tetragonal CuSc4AlTe8 (P-42m, #111), on the lattice of CuIn4AlTe8
functional: HSE06 hybrid DFT
remark: without LO-TO splitting
highest-frequency Γ mode without LO–TO splitting: 315 cm^-1